formula; space group; system; theory; remark; result; measured
2H-niobium diselenide; -; vanadium substituting for Nb, on 1 of 8 sublattice sites; HSE06+D3(BJ); -; "N(E) within ~0.4 eV of EF 0.181 states/eV per atom; spin polarization around the Fermi energy -48.89 %; total spin magnetic moment of the cell 7.428 μ_B; highest spin moment of any atom 1.733 μ_B"; -
double perovskite WNiCa2O6; -; -; PBEsol; -; formation enthalpy -2.4 eV/atom; -
Al3Fe2Mn(101); P4/mmm, no. 123; thickness t = 10.8 Å; rev-vdW-DF2; -; "N(E) within ~0.2 eV of EF 0.742 states/eV per atom; spin polarization around the Fermi energy -6.09 %; highest spin moment of any atom 2.474 μ_B"; -
ZrPtSi2; Cmcm; (001) surface, 9.8 Å film; r2SCAN+SOC; -; N(E) within ~0.2 eV of EF 0.408 states/eV per atom; -
cerium mononitride (CeN); Fm-3m, no. 225; V_Ce[0] defect, cell size N_atoms = 32; PBEsol; doubtful: the cells may be in different spin or electronic states, so their differences needn't come from the stated change; total spin magnetic moment of the cell 0.771 μ_B; -
ZnN6; C2; neutral N vacancy (site 8 of 8), 42-atom cell, Zn-rich; LDA; doubtful: it includes the strain energy of another functional's geometry; formation enthalpy 0.7 eV; -
Fe4Pt2Pd3; C2/m; -; r²SCAN; -; formation enthalpy -0.2 eV/atom; -
Sr3PbO5; P-43m; -; WC; doubtful: it includes the strain energy of another functional's geometry; formation enthalpy -2.2 eV/atom; -
In4Pd5Zr(110); P4/mmm, no. 123; thickness t = 4.7 Å; PBEsol; -; E_vac − EF 4.3 eV; -
HfZr2CN2; I4/mmm; (110) surface, 4.6 Å film; MS-B86bl; -; E_vac − EF 2.1 eV; -
Sn2Rh(101); I4/mcm, no. 140; thickness t = 10.6 Å; HSE06; -; calculated band gap Eg 0.0 eV; bulk Sn2Rh (C16, I4/mcm): band gap 0 eV (a metal, no gap)
Al5Ni; I4/mcm, no. 140; V_Ni[0] defect, supercell of 48 atoms, under nickel-rich conditions; r²SCAN; -; formation enthalpy 2.9 eV; -